DFT results

When the reaction Ta(NH)Br* → Ta(NH)* + Br* on N-terminated ε-TaN(10-11) is calculated with rev-vdW-DF2 (remark: this method missed its lab check), the activation barrier relative to the adsorbed reactant is 0.47 eV.
We ran harmonic transition-state theory on r2SCAN+rVV10//rev-vdW-DF2 on the reaction Mo(NH)F* + H* → Mo(NH)* + HF* on Mo/N-terminated β-Mo2N(001) (remark: the same calculation in rev-vdW-DF2 missed its lab check on barriers; the program warned about an electronic state; the barrier may be far too high, as the path may not begin at the reactant's lowest pose) and found that its 300 °C reverse rate constant per site at unit coverages, log10(k/s⁻¹) is 10.0.
When an Al atom (in C2H6Al; bonded to 2 C, and to O and 2 Ru of the surface) of reacted AlMe3 (split into C2H6Al (on O and Ru) and CH3 (on Ru)) on (0001) face of ruthenium with 25% of its hcp hollows filled by oxygen in a 2×2 superstructure (adsorbate coverage of 0.99 per nm²) is calculated with r2SCAN on r2SCAN+rVV10 geometries (remark: other products may be lower), the atoms-in-molecules (AIM) charge on Al in the ground state is 2.25 e, the net Bader charge of the core-ionized aluminum atom, core-hole charge included is 1.99 e and the adsorbate's uptake of Bader electrons in response to core ionisation (overstates the charge transfer) is 0.98.
When the (3 2 -1) facet of AlNi [Pm-3m] (vicinal to (110), no surface reconstruction) is calculated with PBEsol (remark: not checked against measurements), the surface energy is 2.09 J/m2.
When interstitial F in amorphous InGaZnO4 (mean over 5 sites with 1 Ga + 1 Zn around the defect's anion, Fermi level at the conduction band minimum, against ½F2) is calculated with HSE06 (remark: a learned potential made the glass; not checked against measurements), the E_form, charge state -1 is -3.19 eV.
We ran LAK on SrIrGe3 [I4mm] (r2SCAN structure) and found that its G/A (ballistic) across (001) is 0.450 ×10¹⁵ S/m², its G/A (ballistic) across (100) is 0.327 ×10¹⁵ S/m², its G/A (ballistic) across (110) is 0.321 ×10¹⁵ S/m², its G/A (ballistic) across (101) is 0.367 ×10¹⁵ S/m² and its G/A (ballistic) across (111) is 0.341 ×10¹⁵ S/m².
When a metal with a share of the trapped electrons at interstitial H (charge -1; with two electrons trapped on metals) in amorphous InGaO_x (In/Ga = 1/5) is calculated with HSE06 ΔSCF on r2SCAN geometries (remark: not checked against measurements; a learned potential made the glass; without the cell's charged background, about 0.2 eV higher per unit of positive charge; some sites include a lasting rearrangement of the glass; most sites are probably less stable than at charge +1), the mean Ga 2p core-level binding-energy shift over 5 Ga sites (relative to the Ga mean in the defect-free film) is -0.57 eV, the minimum Ga 2p core-level binding-energy shift over 5 Ga sites (relative to the Ga mean in the defect-free film) is -0.73 eV, the Ga 2p core-level shift (CLS) from the mean Ga 2p BE of the defect-free film, maximum across the 5 sites that are Ga is -0.34 eV, the mean In 3d core-level binding-energy shift over 8 In sites (relative to the In mean in the defect-free film) is -0.45 eV, the minimum In 3d core-level binding-energy shift over 8 In sites (relative to the In mean in the defect-free film) is -0.66 eV and the In 3d core-level shift (CLS) from the mean In 3d BE of the defect-free film, maximum across the 8 sites that are In is -0.23 eV.
When a three-Ga-backed N dangling-bond trap near Si$_{3}$N$_{4}$ on polar-face GaN (0.8 Å into the GaN from interface 2, the N face, (000-1), of GaN against Si3N4, total charge 0, reaction: N-H + H′2 → N-H′ + HH′) is calculated with HISS (remark: one path at one site in one model; more than one step, with one saddle converged; not checked against measurements), the forward barrier height is 2.20 eV and the activation energy of the reverse reaction is 2.20 eV.